Simulation summary

Crystal	Space group	Method	Bulk modulus B [GPa]
InAlSe2	P4/mmm, no. 123	optPBE-vdW	53
CaLa2O4	Fd-3m, no. 227	r²SCAN	96